## monoclinic Zr2Hf8C7N in Pm, middle pair
r2SCAN meta-GGA results
d_min(N–N): 4.603 Å